First-principles data

monoclinic Ga2O3, Cd on the Ga site, charge 0, spin 1/2, on the Ga site with 6 O at a mean 2.00 Å, about C1 symmetry, nucleus: Ga with 4 O at 1.82 to 1.88 Å, 1.88 Å from the atom with the most spin
functional: PBEsol on HSE06 geometries
⁶⁹Ga quadrupole coupling constant: 14.2 MHz
spin-up minus spin-down electron count in the atom's Voronoi cell: -0.001 electrons

GaN, interstitial Mo, charge +2, spin 1, about Cs symmetry, nucleus: Ga with 4 N at 1.91 to 1.99 Å, 3.87 Å from the atom with the most spin, mean of 2 alike
functional: r2SCAN on HSE06 geometries
⁶⁹Ga quadrupole coupling constant: 19.3 MHz
spin-up minus spin-down electron count in the atom's Voronoi cell: 0.002 electrons